Calculated properties

Task: estimate the PBEsol result for Ir3Co7 in P3m1.
Answer: lattice constant a 2.600 Å, lattice constant c 20.15 Å, density 13.93 g/cm³, mean distance to the nearest neighbour 2.478 Å, shortest distance from Co to its first shell of neighbours 2.421 Å and longest distance from Co to its first shell of neighbours 2.600 Å

Task: estimate the PBE result for PrMn5Ga7 in Cm.
Answer: lattice constant a 12.47 Å, lattice constant b 5.197 Å, lattice constant c 8.796 Å and β of the conventional cell 134.8 °

Task: estimate the PBEsol result for ordered Ta$_{0.5}$Nb$_{0.5}$C in R-3m (biaxial ε$_{∥}$ = +2.4%, (0001) plane).
Answer: lattice constant a 3.218 Å, lattice constant c 15.14 Å, density 10.92 g/cm³, mean distance to the nearest neighbour 2.242 Å, shortest distance from Nb to its first shell of neighbours 2.255 Å and longest distance from Nb to its first shell of neighbours 2.255 Å

Task: estimate the PBEsol result for Na$_{2}$CoAlO$_{4}$ in C2/m.
Answer: lattice constant a 10.62 Å, lattice constant b 2.878 Å, lattice constant c 4.964 Å, density 4.339 g/cm³, mean distance to the nearest neighbour 2.020 Å and β of the conventional cell 98.81 °

Task: estimate the r2SCAN result for SnGeSi$_{2}$O$_{8}$ in P1 (under uniaxial strain of +0.75% in the [001] direction).
Answer: lattice constant a 5.076 Å, lattice constant b 6.930 Å, lattice constant c 7.033 Å, density 2.909 g/cm³, mean distance to the nearest neighbour 1.674 Å and shortest distance from O to its first shell of neighbours 1.611 Å

Q: What does PBEsol give for Zn$_{5}$Ga in P-6m2 (under uniaxial strain of -4.5% in the [1-100] direction)?
A: The lattice constant a is 2.593 Å, the lattice constant c is 14.68 Å, the density is 7.512 g/cm³, the mean distance to the nearest neighbour is 2.593 Å, the shortest distance from Zn to its first shell of neighbours is 2.593 Å and the longest distance from Zn to its first shell of neighbours is 3.102 Å.

Task: estimate the r2SCAN result for In2AsSb in P-4m2 (at 3 GPa).
Answer: lattice constant a 4.400 Å, lattice constant c 6.227 Å, density 5.873 g/cm³ and mean distance to the nearest neighbour 2.665 Å

Q: What does PBE give for Ba$_{2}$TiVS$_{6}$ in P-3m1 (biaxial ε$_{∥}$ = +2%, (0001) plane)?
A: The lattice constant a is 6.923 Å, the lattice constant c is 5.624 Å, the density is 4.025 g/cm³, the mean distance to the nearest neighbour is 2.597 Å, the shortest distance from Ba to its first shell of neighbours is 3.408 Å and the longest distance from Ba to its first shell of neighbours is 3.538 Å.